Computed values

According to r2SCAN+rVV10, Ba2SrGa2As4 [C2/m] (600 K) has a κ_L along a in a single 100 nm grain of 0.68 W m-1 K-1, a phonon thermal conductivity in the b direction inside one 100 nm grain of 1.2 W m-1 K-1 and a single-grain lattice thermal conductivity κ_l (c axis, 100 nm grain) of 0.56 W m-1 K-1.
According to r2SCAN+U, manganese(IV) carbonate [P21/c] (300 K) has a κ_L along a in a single 100 nm grain of 9.7 W m-1 K-1, a phonon thermal conductivity in the b direction inside one 100 nm grain of 2.7 W m-1 K-1 and a single-grain lattice thermal conductivity κ_l (c axis, 100 nm grain) of 7.0 W m-1 K-1.
According to r²SCAN, CaFe2O4-type calcium gallate (300 K) has a κ_L along a in a single 100 nm grain of 4.6 W m-1 K-1, a phonon thermal conductivity in the b direction inside one 100 nm grain of 8.5 W m-1 K-1 and a single-grain lattice thermal conductivity κ_l (c axis, 100 nm grain) of 4.5 W m-1 K-1.
According to r2SCAN+U, CrVMo2O6 [R3] (600 K) has a κ_L along a in a single 100 nm grain of 7.0 W m-1 K-1, a phonon thermal conductivity in the b direction inside one 100 nm grain of 7.0 W m-1 K-1 and a single-grain lattice thermal conductivity κ_l (c axis, 100 nm grain) of 8.1 W m-1 K-1.
According to r²SCAN, calcium metagermanate [I41/a] (300 K) has a κ_L along a in a single 100 nm grain of 3.3 W m-1 K-1, a phonon thermal conductivity in the b direction inside one 100 nm grain of 3.3 W m-1 K-1 and a single-grain lattice thermal conductivity κ_l (c axis, 100 nm grain) of 3.2 W m-1 K-1.
According to r2SCAN+rVV10, CsHoSiS4 [P212121] (600 K) has a κ_L along a in a single 100 nm grain of 0.55 W m-1 K-1, a phonon thermal conductivity in the b direction inside one 100 nm grain of 0.77 W m-1 K-1 and a single-grain lattice thermal conductivity κ_l (c axis, 100 nm grain) of 0.28 W m-1 K-1.
At the r2SCAN+rVV10 level, GeSi2Se6 [C2/c] (300 K) shows a κ_L along a in a single 100 nm grain of 1.5 W m-1 K-1, a phonon thermal conductivity in the b direction inside one 100 nm grain of 1.2 W m-1 K-1 and a single-grain lattice thermal conductivity κ_l (c axis, 100 nm grain) of 1.2 W m-1 K-1.
According to r2SCAN+rVV10, Al4(P2S6)3 [C2] (300 K) has a κ_L along a in a single 100 nm grain of 4.4 W m-1 K-1, a phonon thermal conductivity in the b direction inside one 100 nm grain of 4.6 W m-1 K-1 and a single-grain lattice thermal conductivity κ_l (c axis, 100 nm grain) of 1.4 W m-1 K-1.
According to r²SCAN, CaZnSi2O6 clinopyroxene (300 K) has a κ_L along a in a single 100 nm grain of 3.1 W m-1 K-1, a phonon thermal conductivity in the b direction inside one 100 nm grain of 2.8 W m-1 K-1 and a single-grain lattice thermal conductivity κ_l (c axis, 100 nm grain) of 6.3 W m-1 K-1.
According to r²SCAN, K4Na2TeO6 [P21/c] (at 300 K) has a κ_L along a in a single 100 nm grain of 1.2 W m-1 K-1, a phonon thermal conductivity in the b direction inside one 100 nm grain of 1.3 W m-1 K-1 and a single-grain lattice thermal conductivity κ_l (c axis, 100 nm grain) of 1.4 W m-1 K-1.
According to r²SCAN, K2NiF4-type Rb2MgF4 (300 K) has a κ_L along a in a single 100 nm grain of 3.1 W m-1 K-1, a phonon thermal conductivity in the b direction inside one 100 nm grain of 3.1 W m-1 K-1 and a single-grain lattice thermal conductivity κ_l (c axis, 100 nm grain) of 1.2 W m-1 K-1.
At the r²SCAN level, ZnP3 [Pmmn] (at 600 K) (remark: metallic, and in good metals electrons carry most of the heat; the lattice part leaves out scattering by electrons, so may be too high) shows a κ_L along a in a single 100 nm grain of 4.4 W m-1 K-1, a phonon thermal conductivity in the b direction inside one 100 nm grain of 4.0 W m-1 K-1 and a single-grain lattice thermal conductivity κ_l (c axis, 100 nm grain) of 3.2 W m-1 K-1.